First-principles data

harmonic transition-state theory on RPBE//rev-vdW-DF2 gives the reaction SiIN(CH3)2* → N(CH3)2* + SiI* on Si-terminated TiSi(210) (axes b < c < a) a log10 k_f(200 °C) in s⁻¹ of 5.5, a log10 k_f(300 °C) in s⁻¹ of 6.9, a log10 k_f(400 °C) in s⁻¹ of 7.9 and a log10 of the backward rate constant in site⁻¹ s⁻¹ at 300 °C and unit coverages of 11.2.

scalar-relativistic CCSD(T) gives a two-atom system of uncharged Cr and Cs in free space (lowest electronic state found, unrestricted calculation) (remark: unlike r2SCAN's) a 2M_S at R = 1.6 Å of 5.

RPA@PBEsol//r2SCAN+rVV10 gives AlMe3 adsorbed on a free monolayer of WS2 (undissociated, 0.72 molecules/nm²) (remark: not checked against measurements; counts from the monomer, though the vapour can be largely dimers) an E_slab+ads − E_slab − E_ads,free of -0.40 eV.

r2SCAN+rVV10 gives Mg and Zr co-doped wurtzite AlN (8.33% and 8.33% of cation sites, respectively) ((0001) film, in-plane biaxial strain +3%, a single quasi-random Al40Mg4Zr4N48 configuration) (remark: not checked against measurements) a piezoelectrically stiffened longitudinal sound velocity along the c axis of 9.16 km/s.

HSE06 on r2SCAN+rVV10 geometries gives the (10-10) 180° domain wall in wurtzite ZnO (IDB* model of the zigzag inversion domain boundary, ε_11 = ε_22 = +2% (3 = polar axis)) (remark: not checked against measurements) a DW energy of 128.4 mJ/m² and a domain-wall sideways-motion barrier per unit area (entire wall advancing one step) of 174.9 mJ/m².

HSE06-D3(BJ)//r2SCAN+rVV10 gives the reaction O-H* + Hf(NMe2)4 → O-Hf(NMe2)3* + HNMe2 (Hf(NMe2)4 = tetrakis(dimethylamido)hafnium) at a full inhibitor layer of acetylacetone (enol) (bound by Hacac + OH* → C5H7O2* + H2O; 3.6 per nm²) on OH-terminated amorphous Al2O3 (7.2 OH nm⁻²) (1.11 nm² surface unit cell) (remark: not checked against measurements; from a constrained structure, not a true saddle; one patch of a glass that a learned potential made; the slab has a lower form) an E_TS relative to the separated reactants of 1.27 eV and an E_a from the adsorbed state of 2.01 eV.

LAK predicts that MnP-type NiSi (Pnma) (remark: not checked against measurements) has a specific Sharvin conductance, (111) plane of 0.607 ×10¹⁵ S/m² and a direction-averaged specific Sharvin conductance of 0.593 ×10¹⁵ S/m².

harmonic transition-state theory on RPBE//rev-vdW-DF2 predicts that N2(ads) → 2 N(ads) on Rh(211) has a log10 k_f(200 °C) in s⁻¹ of -6.3, a log10 k_f(300 °C) in s⁻¹ of -3.3, a log10 k_f(400 °C) in s⁻¹ of -1.1, a log10 of the backward rate constant in site⁻¹ s⁻¹ at 300 °C and unit coverages of -1.5 and a common logarithm of the reaction probability per molecule striking the surface from the gas at 300 °C of -14.5.